DFT results

intermetallic BaRhPd$_2$Ga$_4$ in R$\bar{3}$m, No. 166 was studied in PBEsol, where its computed band gap equals 0.0 eV. intermetallic MnFe in R$\bar{3}$m, No. 166 was studied in PET-OMat-S (machine-learned potential), where its volume equals 11 Å3/atom. Sb substituting for S (site 2 of 3) in PtTa2S6 in C2/m (1 in 18) was studied in BEEF-vdW (remark: doubtful: it includes the strain energy of another functional's geometry), where its energy of substitution equals 1.8 eV. The point defect $\mathrm{Re_{In}}$ in orthorhombic perovskite InLaO$_3$ (doped with 25% rhenium) was studied in DD-RSH-CAM, where its computed occupied-unoccupied gap equals 2.253 eV, its net μ$_{spin}$ per cell equals 2 μB and its maximum atom-resolved spin moment equals 1.279 μB. Within PBEsol, Cd$_2$OS (110) in I$\bar{4}$2d, No. 122 (3.9 Å thick) (remark: doubtful: this method may have relaxed the cell to another structure than the given one) is found to have an E$_{vac}$ − E$_{VBM}$ of 6.0 eV. Within HISS, intermetallic Au$_5$Cu (110) in P4/mmm, No. 123 (8.1 Å thick) is found to have a computed band gap of 0.0 eV. Within PBEsol, the (110) surface of PtGe2 in Fm-3m (10.6 Å film) is found to have a work function φ of 4.8 eV. ordered InAs$_{0.2}$Sb$_{0.8}$ (100) in I$\bar{4}$, No. 82 (20.3 Å thick) was studied in GAM, where its E$_{vac}$ − E$_{VBM}$ equals 4.2 eV. Within PBEsol, VWSi$_4$ (vanadium tungsten silicide) in P4/mmm, No. 123 is found to have a D(E) averaged from about 0.2 eV below to about 0.2 eV above E$_F$ of 0.311 states/eV per atom. Within PBEsol, intermetallic NiAgPd$_2$In in Cm, No. 8 is found to have a volume of 16 Å3/atom. intermetallic Ta$_3$Au$_2$ in I4/mmm, No. 139 was studied in HSE06, where its D(E) averaged from about 0.4 eV below to about 0.4 eV above E$_F$ equals 0.456 states/eV per atom. Within r²SCAN, a thin (110)-oriented layer of CrTi$_2$Te$_4$ (chromium titanium telluride) (slab thickness of about 7 Å, surface indexed in the ordered cell) (remark: doubtful) is found to have a work function φ of 4.8 eV.